Calculated properties

hydroxylated α-cristobalite SiO2(101) with 4.9 single silanols per nm², reaction O-SiHCl2* + H2O + H2O → O-SiHCl(OH)* + HCl + H2O (co-reactant's ligand exchange; following O-H* + SiHCl3 → O-SiHCl2* + HCl; the grafted Si is bonded to one O of the surface), slab model with a 1.63 nm² lateral cell by rev-vdW-DF2//r2SCAN+rVV10 (remark: r2SCAN+rVV10 missed its lab check on barriers; a higher saddle may lie on the way) → activation barrier (from the adsorbed state) 0.62 eV, transition-state energy (relative to the separated reactants) -0.60 eV, reverse barrier (from the adsorbed products) 0.55 eV, overall barrier (largest rise from any state to a later one, desorption included) 0.89 eV
NH2/NH-terminated β-Si3N4(0001) (6.0 NH2 nm⁻², 6.0 NH nm⁻²), reaction N-Hf(NH2)2(NMe2)* + NH3 → N-Hf(NH2)3* + HNMe2 (co-reactant's ligand exchange; following N-H* + Hf(NMe2)4 → N-Hf(NMe2)3* + HNMe2 and then N-Hf(NMe2)3* + NH3 → N-Hf(NH2)(NMe2)2* + HNMe2 and then N-Hf(NH2)(NMe2)2* + NH3 → N-Hf(NH2)2(NMe2)* + HNMe2; the grafted Hf is bonded to one N, one NH and one NH2 of the surface), slab model with a 1.50 nm² lateral cell by HSE06-D3(BJ)//r2SCAN+rVV10 (remark: r2SCAN+rVV10 missed its lab check on barriers) → activation barrier (from the adsorbed state) 0.88 eV, transition-state energy (relative to the separated reactants) 0.14 eV, reverse barrier (from the adsorbed products) 0.60 eV, overall barrier (largest rise from any state to a later one, desorption included) 0.98 eV
H-covered Si(001)-2×1, reaction Si2H6(g) + H* → Si2H5* + H2(g) (exchange with a surface group; the molecule's Si atom gives one of its own H atoms to the leaving group, and takes the surface's) at a surface Ge atom next to Si, 2.36 nm² cell by HSE06-D3(BJ)//r2SCAN+rVV10 (remark: not checked against measurements) → activation barrier (from the adsorbed state) 2.26 eV, transition-state energy (relative to the separated reactants) 1.72 eV, reverse barrier (from the adsorbed products) 2.41 eV, overall barrier (largest rise from any state to a later one, desorption included) 2.26 eV
a-Al2O3 with a surface OH coverage of 7.2 per nm², reaction C4H12NSi* + H2O → C4H13NOSi + H* at a full inhibitor layer of bis(dimethylamino)dimethylsilane (bound by SiMe2(NMe2)2 + H* → SiC4H12N* + C2H7N; 1.8 per nm²), 1.11 nm² of surface per supercell by optB88-vdW//r2SCAN+rVV10 (remark: r2SCAN+rVV10 missed its lab check on layers' densities and losses; a higher saddle may lie on the way; one patch of a glass that a learned potential made; the slab has a lower form) → activation barrier (from the adsorbed state) 1.81 eV, transition-state energy (relative to the separated reactants) 1.04 eV
otherwise H-passivated Ge(001) 2×1 strained +1.5% in plane, reaction Cl* + H* → HCl(g) (recombinative desorption; both atoms leave one Ge atom) with both atoms from the first of two neighbouring top atoms that aren't dimerised (GeH-Cl and GeH-H), slab model with a 2.64 nm² lateral cell by RPBE//r2SCAN+rVV10 (remark: r2SCAN+rVV10 missed its lab check on barriers) → activation barrier 1.64 eV, reverse barrier (from the adsorbed products) 0.71 eV
bare Mo(110) surface, reaction Et* → CH2=CH2* + H* (ligand's decomposition on a metal; following C2H6 → Et* + H), slab model with a 1.12 nm² lateral cell by rev-vdW-DF2//r2SCAN+rVV10 → activation barrier 0.29 eV, reverse barrier 0.34 eV
clean Si(001)-(2×1), reaction SiCl4(g) → SiCl3* + Cl* (dissociative adsorption; the two halves go to the two atoms of one dimer) at whichever two nearby dimer atoms give the lowest path (bare Si and bare Si), slab model with a 2.36 nm² lateral cell by r2SCAN+rVV10 (remark: this method missed its lab check on barriers) → activation barrier (from the adsorbed state) 0.28 eV, transition-state energy (relative to the separated reactants) -0.13 eV, reverse barrier 2.44 eV, overall barrier (largest rise from any state to a later one) 0.28 eV
a-HfO2 with a surface OH coverage of 6.7 per nm², reaction C4H10N* + H* → BuNH2 at a full inhibitor layer of butylamine (bound by BuNH2 + OH* → C4H10N* + H2O; 4.2 per nm²), 1.19 nm² of surface per supercell by HSE06-D3(BJ)//r2SCAN+rVV10 (remark: r2SCAN+rVV10 missed its lab check on layers' densities and losses; one patch of a glass that a learned potential made) → activation barrier 0.70 eV, reaction energy (to the adsorbed products) 0.13 eV, reaction energy (to the separated products) 1.03 eV, desorption energy of the gaseous product 0.90 eV
bare Co(0001), reaction MoCl5 → MoCl4* + Cl* at a full inhibitor layer of 3-hexyne (bound by hexyne → C6H9* + ½ H2; 3.4 per nm²), 1.47 nm² cell by rev-vdW-DF2//r2SCAN+rVV10 (remark: not checked against measurements; from a constrained structure, not a true saddle; the adsorbed precursor is ionized, so this holds only at about one per cell) → activation barrier (from the adsorbed state) 0.47 eV
clean GaN(10-10), reaction Al(CH3)3(g) → Al(CH3)2* + CH3* (dissociative adsorption; Al(CH3)2 goes to the N atom and CH3 to the Ga atom) at two bonded surface atoms (bare Ga and bare N), 1.32 nm² cell by r2SCAN+rVV10 (remark: this method missed its lab check on barriers; no saddle was found) → activation barrier (from the start of the path) 0.00 eV
bare Ru(0001), reaction OMe* → O* + CH3* (ligand's decomposition on a metal; following MeOH → OMe* + H), 1.01 nm² cell by RPBE//r2SCAN+rVV10 → activation barrier 1.35 eV, reverse barrier 1.97 eV
glassy ZrSiO4, reaction Zr-O + H2O → Zr-OH + H-O of one molecule with one Zr-O bond, for cleavage of one 2.02 Å bond chosen for its low final-state energy, with attack on Zr bound to 6 O and the leaving O bridging 3 Zr at 92° and 159° to the cleaved bond by rev-vdW-DF2 on r2SCAN+rVV10 geometries (remark: barely checked against measurements; a learned potential made the glass; other bonds change too; probably about 0.2 eV too low, to judge by coupled cluster on molecules; the search is unsure in glasses with a metal; includes the molecule's move from another atom, where it may react more easily; the attacked bond doesn't fully break; a higher saddle may lie on the way) → activation barrier (from the molecule's lowest state beside the bond) 1.84 eV
bare Cu(111) surface, reaction C2H5S* + H2 → EtSH + H* at a full inhibitor layer of ethanethiol (bound by EtSH → C2H5S* + ½ H2; 6.1 per nm²), 1.48 nm² of surface per supercell by RPBE//r2SCAN+rVV10 (remark: r2SCAN+rVV10 missed its lab check on layers' densities and losses; a higher saddle may lie on the way) → activation barrier (from the adsorbed state) 1.28 eV, transition-state energy (relative to the separated reactants) 1.28 eV